Computed values

Q: What does r²SCAN + one-dimensional multiphonon theory with HSE06 coupling give for a vacancy of P in zinc-blende InP in F-43m (net spin 1 μB at charge +2 and 0 μB at charge +1) (remark: one charge is never the lowest (negative U); one vibration describes it poorly; one charge would lose its carrier to a band; other routes probably dominate; such values missed their lab check badly, and real capture can be far faster)?
A: The direct multiphonon electron capture cross-section at room temperature, charge state +2 is 1.9e-18 cm².